| formula | space group | system | theory | remark | highest Γ-point phonon frequency [cm-1] |
|---|---|---|---|---|---|
| CdHgSTe | R3m | +3% isotropic strain within the (0001) plane | PET-OMAD-S (machine-learned potential) | without LO-TO splitting | 250 |